CaIrSn<sub>3</sub> (I4mm, #107), neutral Ir antisite on the Ca site, 25-atom simulation cell by r2SCAN+SOC -> mean density of states in a window of roughly ±0.4 eV centred on E<sub>F</sub> 0.419 states/eV per atom
Mo<sub>2</sub>RuAl<sub>5</sub> (P4/mmm, #123), substitutional Fe impurity at the Ru site, 1 of 4 replaced by DFT-HSE06 (remark: doubtful: the cells may be in different spin or electronic states, so their differences needn't come from the stated change) -> mean density of states in a window of roughly ±0.4 eV centred on E<sub>F</sub> 0.336 states/eV per atom
TiWCoPt (Pmmm, #47), neutral Ti vacancy, 32-atom simulation cell by DFT-PBEsol -> mean density of states in a window of roughly ±0.4 eV centred on E<sub>F</sub> 0.944 states/eV per atom
NiAgCu<sub>2</sub> (P4/mmm, #123), neutral Cu vacancy, 32-atom simulation cell by BLYP -> mean density of states in a window of roughly ±0.4 eV centred on E<sub>F</sub> 0.748 states/eV per atom
CaPdRuGe<sub>2</sub> (I-4m2, #119), neutral Ca vacancy, 25-atom simulation cell by DFT-HSE06 -> mean density of states in a window of roughly ±0.4 eV centred on E<sub>F</sub> 0.309 states/eV per atom
Rh3Pd (I4/mmm), neutral Rh vacancy (site 2 of 2), 32-atom cell by DFT-r2SCAN -> mean density of states in a window of roughly ±0.4 eV centred on E<sub>F</sub> 1.474 states/eV per atom
η2-AlCu (C2/m, #12), substitutional Hg impurity at the Al site (next to 5 Al and 6 Cu), 1 of 15 replaced by DFT-PBEsol -> mean density of states in a window of roughly ±0.4 eV centred on E<sub>F</sub> 0.201 states/eV per atom
Hf3ZrCo4 (R-3m), neutral Co vacancy (next to 5 Hf and 3 Zr), 32-atom cell by r2SCAN+rVV10 -> mean density of states in a window of roughly ±0.4 eV centred on E<sub>F</sub> 0.499 states/eV per atom, near-E<sub>F</sub> spin polarization 57.00 %, net spin magnetic moment per cell 13.06 Bohr magnetons, highest spin magnetic moment among all atomic sites 1.473 Bohr magnetons
Nb2MoVS8 (Imm2), Bi substituting for S (site 1 of 4), 1 in 16 by optPBE-vdW -> mean density of states in a window of roughly ±0.4 eV centred on E<sub>F</sub> 0.667 states/eV per atom
RbO8 (C2/m), neutral O vacancy (3-fold site), 36-atom cell by HISS (remark: doubtful: the average over energy may be far from the value at the Fermi level itself, and can even change the other way) -> mean density of states in a window of roughly ±0.4 eV centred on E<sub>F</sub> 0.175 states/eV per atom
AuBe5-type UPt<sub>5</sub> by r2SCAN-L -> mean density of states in a window of roughly ±0.4 eV centred on E<sub>F</sub> 1.321 states/eV per atom, near-E<sub>F</sub> spin polarization 63.16 %, highest spin magnetic moment among all atomic sites 1.082 Bohr magnetons
VSiSb (P4/nmm, #129), substitutional Mo impurity at the vanadium site, 1 of 8 replaced by optB86b-vdW -> mean density of states in a window of roughly ±0.4 eV centred on E<sub>F</sub> 0.321 states/eV per atom
RuN<sub>2</sub> (Pnnm, #58), substitutional W impurity at the Ru site, 1 of 8 replaced by DFT (LDA) -> mean density of states in a window of roughly ±0.4 eV centred on E<sub>F</sub> 0.413 states/eV per atom
TiFeNiAl (F-43m, #216), neutral Fe vacancy, 32-atom simulation cell by DFT-PBEsol -> mean density of states in a window of roughly ±0.4 eV centred on E<sub>F</sub> 0.663 states/eV per atom, near-E<sub>F</sub> spin polarization 11.06 %, net spin magnetic moment per cell 3.509 Bohr magnetons, highest spin magnetic moment among all atomic sites 0.509 Bohr magnetons
YSc<sub>3</sub>Zn<sub>8</sub> (P3m1, #156), neutral Zn vacancy (site 4 of 4), 36-atom simulation cell by DFT-HSE06 -> mean density of states in a window of roughly ±0.4 eV centred on E<sub>F</sub> 0.552 states/eV per atom
Ti<sub>3</sub>Ta<sub>2</sub>NbRu<sub>6</sub> (P4mm, #99) by DFT (LDA) -> mean density of states in a window of roughly ±0.4 eV centred on E<sub>F</sub> 1.089 states/eV per atom